Computed values

Compound	Space group	Functional	Result
Ca2Be(N3)N2	R-3m	GGA-PBE	E_form -0.35 eV/atom
Rb2GeBr6	Fm-3m	rev-vdW-DF2	atomic volume 31.5 Å3/atom
wolframite-type indium tantalate	-	r2SCAN meta-GGA	G-modulus 76 GPa; elastic modulus 202 GPa
AcBiFe2O6	Cm	r2SCAN meta-GGA	density ρ 8.40 g/cc; energy above the convex hull of competing phases 5 meV per atom; cohesive energy 5.35 eV/atom